Simulation summary

the surface step SiH<sub>3</sub>CH<sub>3</sub>(ads) → CH<sub>3</sub>(ads) + SiH<sub>3</sub>(ads) on Ni/Si-terminated NiSi(111) with a preadsorbed CH<sub>2</sub>CHCH<sub>2</sub> coverage of 1.7 nm⁻² (1.16 nm² cell) was studied in optB88-vdW//rev-vdW-DF2 (remark: not checked against measurements), where its reaction energy with each species adsorbed separately equals -1.17 eV.

An O atom (bonded to 4 Zn; 2.67 Å from the defect) at interstitial H (charge -1; as H on metal; nearest metals Zn at 1.7 Å, Zn at 1.7 Å, Zn at 1.9 Å, Zn at 3.1 Å and Zn at 3.2 Å) in amorphous In-Zn oxide (In:Zn = 1:5) was studied in r2SCAN meta-GGA (remark: such values missed their lab check; a learned potential made the glass; usually not the lowest form at this charge), where its ¹⁷O QCC (C_Q) equals -2.20 MHz and its quadrupolar asymmetry parameter η<sub>Q</sub> equals 0.63.

GdScO<sub>3</sub> with the perovskite structure ((111) film at 0% biaxial strain, space group P21/c, pseudocubic axes a ≤ b ≤ c, single domain at 0 K and fixed strain) was studied in r2SCAN+rVV10 with PBEsol's Born charges and ε∞ (remark: not checked against measurements; functionals give different space groups), where its ΔD/(ε<sub>0</sub> ΔE) normal to the film between E = ±1 MV/cm equals 25.9, its out-of-plane polarization change ΔP<sub>⊥</sub> under an applied field of 1 MV/cm equals 2.21 μC/cm² and its capacitive energy density at 1 MV/cm (E ⊥ film plane) equals 1.11 J/cm³.

Within r2SCAN meta-GGA, Sn diffusion by exchange with a vacancy in IrAl (Pm-3m) (starting from Sn on Ir's site and a vacancy of Ir, whose lowest pair has Sn moved to Al's site) (remark: not checked against measurements; the ideal crystal is unstable in this method; may not be converged with the cell's size; the host rearranges differently round the pair and the lone vacancy) is found to have an E<sub>b</sub>(solute–vacancy), with E<sub>b</sub> > 0 for attraction of 0.36 eV.

A H interstitial defect next to Si at the Ga position in GaAs (charge +1, spin 1/2, about C3v symmetry, nucleus: As with 4 Ga at 2.43 to 2.46 Å, 3.66 Å from the atom with the most spin, mean of 3 alike) was studied in r2SCAN on HSE06 geometries (remark: this charge is never the stable one; the isotropic part lacks core polarization; in a test radical the isotropic part was over 25% off the all-electron value), where its isotropic part of the ⁷⁵As hyperfine interaction equals 45.9 MHz and its ⁷⁵As dipolar hyperfine coupling A<sub>dip</sub> (A∥ = A<sub>iso</sub> + 2A_dip) equals 6.45 MHz.

F-doped amorphous In-Zn-O (one F_O, In:Zn = 2:1) (at an O site originally bonded to In at 2.10 Å, In at 2.18 Å, In at 2.26 Å, In at 2.26 Å) was studied in HSE06 hybrid DFT (remark: a learned potential made the glass; not checked against measurements; one site in one model), where its Fermi level, counted upwards from the conduction band minimum, at which the ion takes two electrons and parts into a neutral O vacancy and a distant ion (charge +1) equals 0.83 eV.

Within RPBE, a single Mg adatom at a B-type step on Mg(0001) (remark: the same calculation in r2SCAN+rVV10 missed its lab check on metal adatoms) is found to have a step-foot adsorption energy, E<sub>ads</sub> = E(slab+atom) − E(slab) − E(atom) of -1.100 eV.

Within LAK on r2SCAN geometries, an O atom (bonded to 4 In at 2.23 to 2.31 Å) in amorphous In-Ga-Zn-O (In:Ga:Zn = 4:1:1) (defect-free, quenched sample 7) (remark: such values missed their lab check; a learned potential made the glass) is found to have a ¹⁷O QCC (C_Q) of -1.85 MHz.

The reaction O-H* + AlEt3 → O-AlEt2* + C2H6 (first ligand exchange) on hydroxylated m-ZrO<sub>2</sub>(-111) slab carrying 4.5 bridging OH groups per square nanometre (1.33 nm² cell) was studied in HSE06-D3(BJ)//r2SCAN+rVV10, where its energy of the slab's lowest unoccupied state relative to the vacuum level after reaction and removal of any gas-phase product equals -1.98 eV.

An In atom (bonded to 6 O; to 7 O without the defect; 3.91 Å from the defect) at an O vacancy (charge +2; the missing O was bonded to 2 In and 1 Ga; nearest metals In at 2.0 Å, In at 2.1 Å, Ga at 2.4 Å, In at 2.9 Å and Ga at 3.4 Å) in amorphous indium gallium oxide with an atomic In:Ga ratio of 2:1 was studied in r2SCAN meta-GGA (remark: not checked against measurements; a learned potential made the glass; includes a lasting rearrangement of the glass; without the cell's charged background, about 0.2 eV higher per unit of positive charge; with the core hole its sign may differ), where its initial-state In 1s core-level binding energy shift relative to the In average in the defect-free film equals 0.25 eV and its In 1s BE shift (initial state only, same atom, defective minus pristine) equals 0.03 eV.

Within PBEsol ΔSCF on HSE06 geometries, an Al atom (bonded to 4 O at 1.77 to 1.87 Å and 1 P at 2.64 Å; bonded to the added P; 1.5 Å into the amorphous Al2O3 from the interface) at a Si dangling bond (backed by two Si and one O) with P in place of the Si (charge -2; 0.5 Å into the Si from the interface) in a stack of Al<sub>2</sub>O<sub>3</sub> film on the Si(001) substrate (remark: atoms' shifts narrowly missed their lab check; one small model of the interface; includes a wider rearrangement of the stack; the defect has rebonded away from its first site; the frozen core made Al's shifts 12% off in test molecules) is found to have an Al 2p core-level shift relative to the same atom in the defect-free structure of -1.11 eV, an initial-state term of ΔE<sub>B</sub>(Al 2p) relative to the same atom in the defect-free model of -0.55 eV and a contribution of final-state screening to the aluminum 2p XPS shift compared with the same atom without the defect of -0.56 eV.

the conversion of adsorbed CH<sub>2</sub>CHCH and adsorbed oxygen into adsorbed CH<sub>2</sub>CCH and adsorbed OH on Rh(100) was studied in harmonic transition-state theory on r2SCAN+rVV10//rev-vdW-DF2 (remark: the same calculation in rev-vdW-DF2 missed its lab check on barriers), where its log10 of the forward rate constant in s⁻¹ at 200 °C, per site at unit coverages equals -0.5, its log10 of the forward rate constant in s⁻¹ at 300 °C, per site at unit coverages equals 1.8, its log10 of the forward rate constant in s⁻¹ at 400 °C, per site at unit coverages equals 3.4 and its lg(k<sub>rev</sub>/s⁻¹) at 300 °C, site-normalised, unit coverages equals -0.9.

Within HSE06 hybrid DFT, Cr at the La position in hexagonal La<sub>2</sub>O<sub>3</sub> (net spin 2 μB at charge +1 and 3 μB at charge 0) is found to have a ΔQ (+1/0) of 3.02 amu^½ Å and a max. atomic displacement, +1/0 of 0.24 Å.

Within r2SCAN ΔSCF on r2SCAN+rVV10 geometries, a surface In atom (bonded to 2 P, and to F and Cl of the adsorbate; 0.7 Å below the adsorbate-free surface's top heavy atom) beside reacted ClF3 (split into Cl (on In and P), 2 × F (on In) and F (on P)) on bare InP (110) substrate (coverage 0.68 per nm²) (remark: its lab check passed, but had no case like this; its calibration, in a metal, may not carry over; other products may be lower) is found to have an In 3d5/2 binding energy (referenced to the vacuum level of the adsorbate-free surface, calibrated to one measured line) of 449.90 eV.

Within RPBE on rescaled rev-vdW-DF2 geometries, the Si-terminated Mo<sub>3</sub>Si(110) slab with Pd substituted at one Si site 3.2 Å below the surface (remark: the same calculation in rev-vdW-DF2 missed its lab check on pure metals) is found to have a ΔE<sub>sub</sub> (Pd from Pd(s), Si to Si(s)) of 1.38 eV.

polar o-HfO<sub>2</sub> with 6.25% of the cations replaced by La and 1.56% of the O sites left vacant as compensation ((001) film at +3% biaxial strain, one quasi-random Hf30La2O63 cell, uniform polarization reversal with oxygen crossing the cation planes, through Pbcm) was studied in r2SCAN+rVV10, where its average anion displacement relative to the cations equals 0.779 Å and its mean effective charge of an anion over its switching displacement equals -2.11 e.